## Sr3Mg2 (space group #127), Ba_Sr (4-fold site), 1-in-18 replacement
r2SCAN+SOC results
remark: doubtful: it includes the strain energy of another functional's geometry
substitution energy: 0.05 eV

## ε-molybdenum(VI) oxide, Bi_Mo, 1-in-8 replacement
rVV10 results
substitution energy: 7.68 eV

## CaLaPt4In2 (space group #187), Fe_Pt (next to 3 Ca, 3 In, 1 La and 4 Pt), 1-in-16 replacement
rev-vdW-DF2 results
remark: doubtful: it includes the strain energy of another functional's geometry
substitution energy: 2.09 eV

## Y4GeBi2Te (space group P2/m), As substituting for Te, 1 in 4
PET-MAD-S 1.6 (machine-learned potential) results
substitution energy: -0.04 eV

## lithium niobite (LiNbO2), Ni_Nb, 1-in-8 replacement
DFT (PBEsol) results
remark: doubtful
substitution energy: 4.92 eV

## LiZrPdIn (space group #216), Hg_In, 1-in-8 replacement
optB88-vdW results
remark: doubtful: it includes the strain energy of another functional's geometry
substitution energy: 0.95 eV

## ScCu4Ga3O8 (space group #10), Al_Ga (site 3 of 3), 1-in-6 replacement
PET-OMat-S (machine-learned potential) results
substitution energy: -2.78 eV

## zircon-type lutetium orthovanadate (space group #141), Cd_Lu, 1-in-8 replacement
r2SCAN+D3(BJ)-ATM results
substitution energy: 9.46 eV